Crystal & Symmetry & System & Functional & Remark & Result \\
\hline
As3Sr & C2/m, no. 12 & electron carriers & r2SCAN+SOC & The undoped crystal's own electrons and holes change the coefficient by 10 μV/K or more up to 10²⁰ per cm³ at 300 K, up to 10²⁰ at 600 K and up to 10²⁰ at 900 K, and the second set's often at heavier doping and lower temperature too. Those values, of which some even have their sign reversed, hang on the overlap, and on giving electrons and holes the same relaxation time. r2SCAN can close a real gap & peak relaxation-time-normalized power factor at 300 K 8.4 ×10¹⁰ W/(m K² s); peak relaxation-time-normalized power factor at 600 K 30 ×10¹⁰ W/(m K² s); peak relaxation-time-normalized power factor at 900 K 55 ×10¹⁰ W/(m K² s) \\
Bi2Ga4O9 & Pbam & electrons & r2SCAN+SOC & - & 900 K Seebeck coefficient when doped to 1e+18 carriers per cubic centimeter -628 μV/K; 900 K Seebeck coefficient when doped to 1e+19 carriers per cubic centimeter -430 μV/K; 900 K Seebeck coefficient when doped to 1e+20 carriers per cubic centimeter -241 μV/K; 900 K Seebeck coefficient when doped to 1e+21 carriers per cubic centimeter -90 μV/K \\
CsCl-type HgPr & - & - & r2SCAN meta-GGA & - & scattering efficiency of the strongest Raman line 0 ×10⁻⁹ per cm per sr; total Raman efficiency S_tot 0 ×10⁻⁹ per cm per sr \\
As3Cd2PSi2 & C2, no. 5 & - & r2SCAN meta-GGA & - & ε∞ 10.9; lattice contribution to the static dielectric constant 2.50; refractive index 3.30; linear birefringence 0.031; sub-bandgap reflectance 0.287; αe 34.1 Å³ per formula unit \\
O6ThTi2 & C2/c, no. 15 & electron carriers & r2SCAN+SOC & The electrons are so heavy that they may hop rather than move in bands, which the calculation assumes & 900 K Seebeck coefficient when doped to 1e+18 carriers per cubic centimeter -862 μV/K; 900 K Seebeck coefficient when doped to 1e+19 carriers per cubic centimeter -664 μV/K; 900 K Seebeck coefficient when doped to 1e+20 carriers per cubic centimeter -465 μV/K; 900 K Seebeck coefficient when doped to 1e+21 carriers per cubic centimeter -268 μV/K \\
Ba3S4Se3V2 & P63, no. 173 & - & r2SCAN+rVV10 and PBEsol+U & - & maximum polar LO phonon wavenumber 498 cm-1 \\
ordered In0.5Al0.5Se & C2/c, no. 15 & - & r2SCAN+SOC & The undoped crystal's own electrons and holes change the coefficient by 10 μV/K or more up to 10¹⁸ per cm³ at 600 K and up to 10¹⁹ at 900 K, and the second set's often at heavier doping and lower temperature too. Those values, of which some even have their sign reversed, hang on the gap, and on giving electrons and holes the same relaxation time. r2SCAN usually makes a gap too narrow. HSE06 gives these bands a gap of 0.56 eV & intrinsic S(300 K) along the σ_max axis -502 μV/K; intrinsic S(600 K) along the σ_max axis -307 μV/K; intrinsic S(900 K) along the σ_max axis -250 μV/K; undoped Seebeck coefficient along the second-best conducting direction at 300 K 119 μV/K; undoped Seebeck coefficient along the second-best conducting direction at 600 K 108 μV/K; undoped Seebeck coefficient along the second-best conducting direction at 900 K 106 μV/K \\
AgBiCaSr & F-43m, no. 216 & holes & HSE06+SOC & - & max. power factor/τ (Seebeck magnitude ≥ 100 μV/K, T = 300 K) 19 ×10¹⁰ W/(m K² s) \\